First-principles data

| formula | case | method | remark | result |
|---|---|---|---|---|
| Ge(111):H with one H on every atop site | loss peak (mostly the Ge-H stretch of GeH bonded to three Ge) in the infrared difference spectrum (after less before, reacting groups only, field normal to the surface, 20 cm-1 line width) of the step Ge-H* + HfCl4 → Ge-HfCl3* + HCl, 1.2 nm² supercell | r²SCAN+rVV10 | the product may have lower forms | band position (harmonic approximation) 2042 cm⁻¹ |
| dissociation of adsorbed SiBrCl₂ into SiCl₂* and Br* on Si-terminated t-MoSi₂(112) (tetragonal) | - | optB88-vdW//rev-vdW-DF2 | not checked against measurements | reaction energy relative to isolated adsorbed species, without coadsorbate interactions -0.30 eV |
| F on O's site in amorphous In-Ga-Zn oxide (In:Ga:Zn = 2:1:1) | at an O site originally bonded to Zn at 1.98 Å, In at 2.07 Å, In at 2.15 Å, In at 2.28 Å, Fermi level at the conduction band minimum, against ½F2 and ½O2 | HISS | a learned potential made the glass; not checked against measurements; one site in one model | defect formation energy, q = +1 -0.89 eV; defect formation energy, q = -1 -0.39 eV |
| monoclinic zirconium oxide | vacancy on the Zr sublattice, spin-polarized, total moment 0 μB at charge state 0 and 1 μB at charge state -1 | HSE06 | a lower electronic state was found; one vibration describes it poorly; the host also self-traps holes; such barriers missed their lab check, and real ones can be far lower | Eb,p (classical, CC diagram, q = -1 before capture) 0.06 eV |
| gas-phase dissociation IMe⁺ → C5H7N2 (SMILES [CH2]n1[c-][n+](C)cc1) + H⁺ | parent molecule: 1,3-dimethylimidazol-2-ylidene | ωB97M-V//ωB97X-D3(BJ) | not checked against measurements | dissociation energy D_0 9.65 eV |
| Ru(0001) with 4.0 F per nm² on its terrace | etch step *RuOF2 + *F → RuOF3(g) (the Ru is an adatom, and takes F from the terrace), 1.01 nm² cell | rev-vdW-DF2//r²SCAN+rVV10 | not checked against measurements; other bonds change too; the open-shell product is less sure | overall activation barrier including product desorption (maximum energy increase from any state to a subsequent one) 4.55 eV |
| underdense amorphous InGaZnO₄ of density 5.24 g/cm³ | In atom (bonded to 5 O; 3.88 Å from the defect) at interstitial H (charge -1; as H on metal; nearest metals Zn at 1.6 Å, Zn at 1.7 Å, In at 3.3 Å, Zn at 3.4 Å and Zn at 3.4 Å) | r²SCAN | not checked against measurements; a learned potential made the glass; usually not the lowest form at this charge; without the cell's charged background, about 0.2 eV higher per unit of positive charge; with the core hole its sign may differ | In 1s BE shift (initial state only) vs. mean In BE of the defect-free film -0.02 eV; In 1s binding energy shift in the initial-state approximation, relative to the same atom without the defect 0.17 eV |
| clean W(110) | reaction Hf(NMe2)4 → C8H23HfN4* + H* (by C-H scission; Hf(NMe2)4 = tetrakis(dimethylamido)hafnium) at a full inhibitor layer of benzaldehyde (bound by benzaldehyde → C7H5O* + ½ H2; 2.0 per nm²), less one molecule per cell,, 1.48 nm² surface unit cell | rev-vdW-DF2//r²SCAN+rVV10 | not checked against measurements | energy of the transition state with respect to the separated reactants -1.22 eV; surface reaction barrier starting from the adsorbed state 0.70 eV; ETS(inhibited) − ETS(uninhibited), each at its best site 1.82 eV; reaction energy to the adsorbed products, relative to the separated reactants -2.57 eV |
| otherwise hydrogen-covered silicon (001)-(2×1) surface with SB steps in the rebonded configuration | reaction Si2H6(g) → SiH3* + SiH3* (dissociative adsorption) at two neighbouring rebonded atoms at a step's foot (bare Si and bare Si), surface cell area 4.73 nm² | RPBE//r²SCAN+rVV10 | not checked against measurements | adsorption energy before reaction (negative if bound) 0.21 eV; reaction energy from separated reactants to product -2.12 eV |
| L21 MgNi₂Sn | r2SCAN-relaxed structure | PBEsol | - | resistivity–mean free path product, constant-λ approximation 8.17 ×10⁻¹⁶ Ω m² |
| isolated neutral F–Sn diatomic system | unrestricted formalism, lowest electronic state obtained | scalar-relativistic Hartree-Fock | unlike r2SCAN's | twice the total spin projection (2S_z) at 0.6 Å 3 |
| a-Si₃N₄ slab terminated by NH₂ (4.3 nm⁻²) and NH (4.3 nm⁻²) | reaction N-H* + Ge2H6 → N-GeH2(GeH3)* + H2, 1.16 nm² surface unit cell | rev-vdW-DF2//r²SCAN+rVV10 | not checked against measurements; its edge-sharing tetrahedra may be unusually reactive; one patch of a glass that a learned potential made; the slab has a lower form | reaction energy to the adsorbed products, relative to the separated reactants -0.18 eV; overall energy change of reaction from isolated reactants to isolated products -0.07 eV; E_des of the gaseous product 0.10 eV |
| *Al(CH₃)Cl → *Al(CH₃) + *Cl over Rh(111) | - | harmonic transition-state theory on RPBE//rev-vdW-DF2 | the saddle is mainly another motion than the bond's breaking | decadic logarithm of the forward rate coefficient in s⁻¹ at 200 °C 10.3; decadic logarithm of the forward rate coefficient in s⁻¹ at 300 °C 10.6; decadic logarithm of the forward rate coefficient in s⁻¹ at 400 °C 10.9; log10 of the reverse rate constant in s⁻¹ at 300 °C, per site at unit coverages 10.5 |
| Li-doped m-ZrO₂ (P21/c), 6.25 cat% Li, with 4.69% compensating O vacancies | fully relaxed, single Zr₃₀Li₂O₆₁ SQS | HSE06 | not checked against measurements | calculated VBM–CBM gap (counting any defect levels) 5.2 eV |
| cubic yttrium(III) oxide | Au interstitial | DD-RSH-CAM | the guest may have taken a host atom's site | nearest-neighbour distance dNN of Au (neighbour: O), charge -1 2.34 Å |
| (Li, Nb)-codoped w-GaN with Li on 12.5% and Nb on 12.5% of cation sites | fully relaxed, single Ga₃₆Li₆Nb₆N₄₈ SQS | HSE06 | the same calculation in r2SCAN+rVV10 missed its lab check | high-frequency relative permittivity ε∞ perpendicular to c 5.65; high-frequency relative permittivity ε∞ along c 5.90 |
| otherwise clean Si(001)-2×1, with one P atom just under the site | reaction SiH2Cl* → SiH2* + Cl* (decomposition of an adsorbed fragment; the group's Cl moves to a surface Si atom that is three or more bonds from its site, and its Si atom bonds to a surface Si atom that is two bonds from its site) at the two atoms of one dimer (Si-SiH2Cl and Si-Cl), 2.36 nm² cell | r²SCAN+rVV10 | a state with two lone dangling bonds may have a lower, spin-polarized form; its electronic state is in doubt | zero-point vibrational contribution to the energy of reaction 0.01 eV |
| gas-phase reaction RuH2(PF3)4 → RuH(PF3)4 + H | - | a collision-limit estimate on PBE0-D3(BJ) with Lindemann falloff | not checked against measurements | log10 of the upper limit to the rate constant in s⁻¹ at 300 °C in 100 Pa of N₂ -10.9 |
| an isolated pair of neutral Fe and Bi atoms | lowest electronic state found, head-on collision, by centre-of-mass energy | scalar-relativistic Hartree-Fock | not checked against measurements; lacks spin-orbit coupling, which matters here | classical turning point at 1 eV 2.356 Å; classical turning point at 3 eV 2.099 Å; classical turning point at 10 eV 1.777 Å; classical turning point at 30 eV 1.484 Å; classical turning point at 100 eV 1.178 Å; classical turning point at 300 eV 0.910 Å |
| adsorbed SiF₃ on alpha-cristobalite SiO₂(101), 4.9 single SiOH/nm² | adsorbed without dissociation, 0.61/nm² | HSE06-D3//r²SCAN+rVV10 | the same calculation in r2SCAN+rVV10 missed its lab check; at best metastable, as a reacted form is lower in r2SCAN+rVV10 | adsorption energy (negative if bound) -0.50 eV |
| hydrolysis of the Si–N bond in the silicon nitride cluster model Si(NH₂)(OH)₂-N(SiH₃)₂ by water in aqueous solution | associative pathway in pure water, 3 extra explicit H2O | LC-ωPBE-D3(BJ)/SMD//B3LYP-D4 | this method missed its lab check | free energy of the pre-reaction complex with respect to the isolated reactants at 25 °C 15.1 kJ/mol; first transition-state Gibbs energy referenced to infinitely separated reactants (silicon–oxygen bond formation and 2 hydrogen transfers, 25 °C) 54.1 kJ/mol; free energy of intermediate 1 (adduct) at 25 °C with respect to the separated reactants 2.8 kJ/mol; Gibbs free energy change from the separated reactants to the second intermediate, an adduct, at 25 °C 56.3 kJ/mol; free energy of the product complex with respect to the isolated reactants at 25 °C -31.0 kJ/mol |
| second transition state in the aqueous cleavage of the Si-Si bond of Si(OSiH3)2(SiH3)-SiH3 (a cluster model of silicon under its native oxide) by HF | 3 further explicit waters, etchant at 1 mol/L, associative path; at this point: Si-Si breaks and 2 H transfers | B3LYP-D4/C-PCM | - | distance between the central Si and the leaving Si 3.475 Å; magnitude of the imaginary vibrational frequency 84 cm⁻¹ |
| the reaction cyclo[C(CH2CH3)CH2CH2CH2CH2]* → cyclo[C(CH2CH3)CH2CH2CH2CH]* + H* on Mo(110) | - | rev-vdW-DF2 | not checked against measurements | reaction energy relative to isolated adsorbed species, without coadsorbate interactions -0.83 eV |
| reaction TiCl₃(NC₄H₈)(g) + e⁻ → TiCl₂(NC₄H₈)⁻(g) + Cl(g) | ligand: pyrrolidino | ωB97M-V//ωB97X-D3(BJ) | not checked against measurements | 0 K thermochemical threshold energy 2.70 eV |
| Sr-doped tetragonal (P42/nmc) ZrO₂ with Sr on 3.12% of cation sites and compensating vacancies on 1.56% of O sites | film constrained in plane to the (111) net of the polar phase, biaxially strained by 0%, own lowest-energy orientation, alloy modeled by one Zr₃₁SrO₆₃ SQS | r²SCAN+rVV10 | - | mean Sr charge state from Bader partitioning, positive for electron loss 1.60 e; mean Zr charge state from Bader partitioning, positive for electron loss 2.69 e; mean O charge state from Bader partitioning, positive for electron loss -1.35 e |
| hexagonal cadmium selenide | substitutional As impurity at the Cd site, at the chemical-potential limit giving the lowest formation energy, Δμ(As) = 0 eV, Δμ(Cd) = -1.22 eV (elemental references) | r²SCAN+rVV10 with HSE06 band edges + a polaron self-interaction correction | not checked against measurements | defect formation energy ΔHD,q (q = 0, EF = EV) 1.61 eV |
| rock salt Al0.75Sc0.25N with Ga on 50% of the cation sites | stress-free, one quasi-random Ga24Sc12Al12N48 cell | r²SCAN+rVV10 | - | effective coordination number (ECN) of N 5.9; mean bond length around N 2.117 Å |
| a-Al₂O₃ with an OH site density of 7.2 sites/nm² | reaction Mo(CO)6 → Mo(CO)5* + CO at a full inhibitor layer of ethanol (bound by EtOH + OH* → C2H5O* + H2O; 5.4 per nm²), less one molecule per cell,, in-plane cell area 1.11 nm², pressure of the gas 10 Pa | transition-state theory on optB88-vdW//r²SCAN+rVV10 | not checked against measurements; an unconfirmed saddle; one patch of a glass that a learned potential made; the slab has a lower form; with estimated vibrations | log10 of the forward rate constant from the adsorbed state (s⁻¹) at 250 °C -17.5 |
| gas-phase protolysis Rh(Me-amd)(CO)2 + HCl → RhCl(CO)2 + HMe-amd | HMe-amd: N,N'-dimethylacetamidine, Me-amd: N,N'-dimethylacetamidinate | transition-state theory with Eckart tunneling on ωB97M-V//ωB97X-D3(BJ) | this method missed its lab check on rates; overstated, as the saddle lies below the reactants; the pair may be trapped as a complex | common logarithm of the limiting high-pressure reaction probability per collision at 100 °C -3.8; common logarithm of the limiting high-pressure reaction probability per collision at 200 °C -2.9; common logarithm of the limiting high-pressure reaction probability per collision at 300 °C -3.2; common logarithm of the limiting high-pressure reaction probability per collision at 400 °C -3.4 |
| Al₂O₃-covered, cation-terminated In₀.₅Ga₀.₅As(001) | O atom (bonded to 2 Al at 1.75 to 1.91 Å and 1 Ga at 2.00 Å; 4.4 Å from the defect's centre; 2.5 Å into the amorphous Al2O3 from the interface) at an As vacancy (charge +1; 1.9 Å into the In0.5Ga0.5As from the interface) in a stack | HSE06 ΔSCF | atoms' shifts narrowly missed their lab check; one small model of the interface; the alloy is an ordered stand-in | O 1s BE shift (reference: mean peak position inside the amorphous Al₂O₃, defect absent) -0.58 eV |
| a-In–Ga–Zn–O with cation ratio In:Ga:Zn = 1:1:2 | O atom (bonded to 2 In and 1 Ga; 2.74 Å from the defect) at interstitial H (charge -1; as a hydroxyl; nearest metals Zn at 2.6 Å, Zn at 2.6 Å, Ga at 2.6 Å, Ga at 2.6 Å and In at 2.9 Å) | LAK on r²SCAN geometries | such values missed their lab check; a learned potential made the glass; metals trap two of the electrons, and in HSE06 such forms are almost never as stable as charge +1; includes a lasting rearrangement of the glass | ¹⁷O NMR quadrupolar coupling parameter C_Q 3.28 MHz |
| pristine NiAl(110) | Cl atom (in Cl3MoO; bonded to Mo, and to Al of the surface; Cl-Mo 2.42 Å, Cl-surface Al 2.39 Å; one of 2 alike) of reacted MoOCl4 (split into Cl3MoO (on Al and Ni) and Cl (on Al and Ni)), surface coverage 1.08 nm⁻² | RPBE ΔSCF on r²SCAN+rVV10 geometries | its lab check passed, but had no case like this; other products may be lower | Cl 2p3/2 binding energy (referenced to the Fermi level, calibrated to one measured line) 198.96 eV |